Simulation summary

| Formula | Symmetry | Functional | Magnetic moment per atom [μ_B/atom] |
|---|---|---|---|
| Li3MgPd2Ge2 | P-4m2 | r2SCAN meta-GGA | 0.00 |
| RbNaSnF₆ | No. 60 | r2SCAN+rVV10 | 0.00 |
| Hg₃Ga₂Te₅Br₂ | No. 1 | r2SCAN+rVV10 | 0.00 |
| CsAgO | No. 63 | r2SCAN+rVV10 | 0.00 |
| Na₂CdSe₂ | No. 122 | r2SCAN+rVV10 | 0.00 |
| PdCuAl₄ | No. 123 | r2SCAN meta-GGA | 0.00 |
| SnBrF | Cmce | r2SCAN+rVV10 | 0.00 |
| AgI (silver monoiodide) | No. 8 | r2SCAN meta-GGA | 0.00 |